gaseous NbF5(NMe3) (name: pentafluoro(trimethylamine)niobium) was studied in binary-encounter-Bethe (BEB) theory on Hartree-Fock orbitals with an ωB97M-V threshold (remark: not checked against measurements), where its σ_ion (total, electron impact, 12 eV) equals 0.0714 Å², its σ_ion (total, electron impact, 15 eV) equals 0.353 Å², its σ_ion (total, electron impact, 20 eV) equals 2.43 Å², its σ_ion (total, electron impact, 30 eV) equals 7.94 Å², its σ_ion (total, electron impact, 50 eV) equals 13.7 Å² and its σ_ion (total, electron impact, 70 eV) equals 16.0 Å².
Within HISS, a regular Ge-Ge bond with 2 added H atoms near the GeO2/Ge(001) interface, model 2 (0.0 Å from interface 1 on the Ge side) (remark: one site in one model; one charge is only metastable; the passivant doesn't stay bonded at the defect; the defect moves or rebonds away from this site; the same calculation in HSE06 missed its lab check) is found to have a +1/0 trap level above the germanium valence band edge of -0.20 eV.
Within DFT-HSE06, cobalt on the titanium site (CoTi) in rutile titania (charge -1, spin 2, about D2h symmetry, nucleus: O with 2 Ti at 1.90 Å and 1 Co at 2.01 Å, 2.01 Å from the atom with the most spin, mean of 4 alike) (remark: the ground state is unsure) is found to have an isotropic hyperfine parameter a for ¹⁷O of -13.3 MHz, an anisotropic part b of the ¹⁷O hyperfine interaction (A∥ = a_iso + 2b) of -3.30 MHz, a nuclear quadrupole coupling constant of ¹⁷O of -1.88 MHz, an asymmetry parameter η of 0.78, an integrated spin magnetization in the atom's Voronoi volume of 0.105 electrons and a s-orbital spin population in the atom's PAW sphere of 0.007 electrons.
Hf on Al's site next to interstitial H in alpha-Al2O3 (R-3c) (charge -1, spin 1/2, about C1 symmetry, nucleus: O with 4 Al at 1.84 to 1.98 Å, 3.2 Å from the atom with the most spin) was studied in DFT-HSE06, where its ¹⁷O HFC principal value A_ii (lowest in magnitude) equals -22.9 MHz, its ¹⁷O principal hyperfine coupling constant (middle by magnitude) equals -23.1 MHz, its ¹⁷O A-tensor eigenvalue of largest magnitude equals -29.0 MHz and its core-polarization contribution to the ¹⁷O isotropic hyperfine coupling constant equals 0.92 MHz.
Within rev-vdW-DF2, the band of the symmetric Mo-C stretch of CH2 bonded to C and three Mo (mixed with the skeletal bend at CH2 bonded to C and three Mo; skeletal bend at Mo bonded to C and 10 Mo; one mode per cell) at the reacting site before the step Et* + H* → C2H6 (earlier: C2H6 dissociates at a bond to H) on clean (110) surface of molybdenum (1.1 nm² surface cell) is found to have a d_avg of the bonds involved in the stretching mode of 2.291 Å.
The reaction O-H* + ZnCl2 → O-ZnCl* + HCl (first ligand exchange) on hydroxylated β-Ga2O3 substrate, (010) face, OH site density 5.8 nm^-2 (terminal) and 5.8 nm^-2 (bridging) (1.37 nm² supercell) was studied in r2SCAN+rVV10 (remark: not checked against measurements), where its adsorption energy before reaction (negative if bound) equals -2.01 eV and its best-site reaction energy including product desorption, from separated reactants to separated products (best of the sites found) equals -0.98 eV.
Hf0.5Zr0.5O2 (Pca2₁) doped with Sn at 6.25% of the cation sublattice ((111) epitaxial film, -2% biaxial strain, alloy modeled by one Hf15Zr15Sn2O64 SQS) was studied in r2SCAN+rVV10, where its Q_Bader(Sn), mean equals 2.62 e, its Q_Bader(Hf), mean equals 2.73 e, its Q_Bader(Zr), mean equals 2.69 e and its Q_Bader(O), mean equals -1.35 e.
the gas-phase protolysis MoHCp(CO)3 + HCOOH → Mo(HCOO)Cp(CO)3 + H2 was studied in r2SCAN-D4//ωB97X-D3(BJ) (remark: the same calculation in ωB97M-V missed its lab check on transition metals' reaction enthalpies), where its heat of reaction ΔH at 298 K equals 12.5 kJ mol⁻¹.
Within r2SCAN molecular dynamics, one impact of a neutral 25 eV Ar atom on hydroxylated monoclinic HfO2(001), with 7.6 bridging OH per nm², after adding 7.6 HF per nm² (incident along the normal, aimed at a point 0.1 Å from the highest Hf atom, on a line that passes 0.70 Å from F at the top and 1.99 Å from H at the top, slab at 0 K, depths below the host's highest atom, negative above it) (remark: the total energy wasn't well conserved; one trajectory, not a mean) is found to have a potential energy change ΔV at 447.1 fs along the trajectory of 7.81 eV.
Within PBEsol on HSE06 geometries, tin on the yttrium site (SnY) in cubic yttrium(III) oxide (Ia-3, no. 206) (charge 0, spin 1/2, on the Y site with 6 O at a mean 2.28 Å, about S6 symmetry, nucleus: Sn with 6 O at 2.27 to 2.28 Å, part of the defect and with the most spin) (remark: this charge is never the stable one; the isotropic part lacks core polarization) is found to have a Fermi contact term of the ¹¹⁹Sn hyperfine interaction of -19996 MHz and an anisotropic ¹¹⁹Sn hyperfine coupling constant b (A∥ = a + 2b) of -5.29 MHz.
Within LAK on r2SCAN geometries, an O atom (bonded to 2 In and 1 Ga; to 2 In and 2 Ga without the defect; 3.36 Å from the defect) at an O vacancy holding two H (charge +2; as one H on metal and a hydroxyl; the missing O was bonded to 1 In, 1 Ga and 1 Zn; nearest metals Zn at 1.9 Å, Ga at 1.9 Å, In at 2.3 Å, Ga at 3.3 Å and In at 3.7 Å) in In-Ga-Zn oxide (amorphous, 3:2:1 metal atomic ratio) (remark: such values missed their lab check; a learned potential made the glass) is found to have a ¹⁷O QCC (C_Q) of 4.33 MHz.
Within harmonic transition-state theory on rev-vdW-DF2, the reaction CH3CH(CH3)OH* → CH3CH(CH2)OH* + H* on Rh(111) precovered with 1.9 (MeCp) per nm² (1.57 nm² cell) (remark: this method missed its lab check on clean surfaces' barriers; may be too fast, as any rise to the separated fragments isn't counted) is found to have a decadic logarithm of the forward rate coefficient in s⁻¹ at 200 °C of 6.0, a decadic logarithm of the forward rate coefficient in s⁻¹ at 300 °C of 7.1 and a decadic logarithm of the forward rate coefficient in s⁻¹ at 400 °C of 7.9.
Within RPBE, an isolated S adatom on Re(0001) (remark: not checked against measurements) is found to have an adsorption energy relative to the free atom (negative = bound) of -5.326 eV.
Within a mean-field microkinetic model on optB88-vdW//rev-vdW-DF2 (worse than guessing on published processes), a W(110) substrate under thermal ALD cycles of tungstenocene dihydride followed by N2H4 (doses: 10 Pa for 2 s then 100 Pa for 10 s, with 5 s purges) (remark: this model missed its lab check; the precursor already loosens a ligand as it lands; the model has no sink for the precursor's carbon, so any that stays limits growth; saturation is unsure, as dense layers rebuild the surface; no growth of W, with solid C favoured; that may be false, as this functional puts deposition too far uphill) is found to have a net W growth per cycle at 100 °C of 0.00 atoms/nm², a net W growth per cycle at 200 °C of 0.00 atoms/nm², a net W growth per cycle at 300 °C of 0.00 atoms/nm² and a net W growth per cycle at 400 °C of 0.019 atoms/nm².
Rhenium on the gallium site (ReGa) in wurtzite gallium(III) nitride (P63mc, no. 186) (charge +4, atom: N with 1 Re at 1.83 Å and 3 Ga at 2.14 Å, 1.8 Å from the defect) was studied in DFT-r2SCAN, where its N Bader charge q (ground state) equals -1.33 e and its defect-induced change in the Bader charge on nitrogen equals 0.28 e.
An In atom (bonded to 5 O; to 6 O without the defect; 3.60 Å from the defect) at interstitial H (charge -1; as H on metal; nearest metals Ga at 1.7 Å, In at 1.9 Å, Ga at 3.1 Å, Ga at 3.2 Å and In at 3.2 Å) in amorphous ternary oxide containing indium and gallium in a mole ratio of 1 to 2 was studied in HSE06 on r2SCAN geometries (remark: such values missed their lab check, which had only other elements; a learned potential made the glass; usually not the lowest form at this charge; includes a lasting rearrangement of the glass), where its indium-115 quadrupolar coupling C_Q equals 338 MHz.
an O dangling bond (backed by two Al) near the interface of amorphous Al2O3 on monolayer WSe2 (1.3 Å into the amorphous Al2O3 from interface 1, total charge 0, reaction: O-H + H′2 → O-H′ + HH′) was studied in r2SCAN+rVV10 (remark: one path at one site in one model; not checked against measurements), where its forward energy barrier equals 0.79 eV, its reverse activation energy equals 0.79 eV and its reaction energy ΔE_r (E_FS − E_IS) equals 0.00 eV.
one Hf adatom on free-standing 1L 1H-MoS2 with one substitutional Re (Re_Mo) was studied in r2SCAN+rVV10 (remark: not checked against measurements), where its permeation barrier across the sheet, referenced to the landing site equals 1.59 eV.
Within HSE06 on r2SCAN geometries, a Ga atom (bonded to 4 O; 2.24 Å from the defect) at interstitial H (charge -1; as H on metal; nearest metals In at 1.8 Å, Ga at 2.2 Å, Zn at 2.6 Å, Zn at 2.7 Å and Ga at 2.9 Å) in In-Ga-Zn oxide (amorphous, 5:1:6 metal atomic ratio) (remark: such values missed their lab check; a learned potential made the glass; usually not the lowest form at this charge) is found to have a quadrupole interaction constant C_Q of the ⁷¹Ga nucleus of -13.4 MHz.
Within rev-vdW-DF2, an ordered monolayer of the thiol C12H26S (R-SH → RS* + ½ H2, R = dodecyl) on (111) face of bare aluminum (packing density 4.15 molecules/nm², 2 per supercell) (remark: this kind of calculation missed its lab check; such tilts were far too large) is found to have an average angle between the molecular tails and the surface normal of 42 °.
gaseous MoO2Cl2(thf)⁻ (doublet, in loosely held pieces, anion of: dichlorodioxo(tetrahydrofuran)molybdenum) was studied in ωB97X-D3(BJ), where its shortest Mo–O distance equals 1.697 Å and its shortest Mo–Cl distance equals 2.350 Å.
Within r2SCAN on HSE06 geometries, Ga on In's site next to Mo on In's site in bixbyite In2O3 (Ia-3) (charge +1, spin 1, on the In site with 6 O at a mean 2.18 Å and the In site with 6 O at a mean 2.19 Å, about C1 symmetry, nucleus: In with 6 O at 2.16 to 2.27 Å, 3.38 Å from the atom with the most spin) is found to have a C_Q(¹¹⁵In) of 169 MHz and an integrated spin magnetization in the atom's Voronoi volume of 0.013 electrons.
A gain peak (mostly the N-C stretch of CH2 bonded to C and N) in the infrared difference spectrum (after less before, reacting groups only, field normal to the surface, 20 cm-1 line width) of the step O-H* + Hf(NEtMe)4 → O-Hf(NEtMe)3* + HNEtMe on (OH + H)/Si(100)-(2×1) with one pair on every dimer and all pairs oriented alike along the row (1.2 nm² surface cell) was studied in r2SCAN+rVV10 (remark: the product may have lower forms), where its harm. freq. equals 1172 1/cm.
Ge on Si's site next to Si on N's site in beta-Si3N4 (P63/m) (charge +2, Cs symmetry, local vibrational mode: the highest of 3, mainly a stretch of N-Si) was studied in HSE06 at r2SCAN's lattice (remark: may lie within the host's longitudinal optical band), where its harm. freq. equals 1142 1/cm.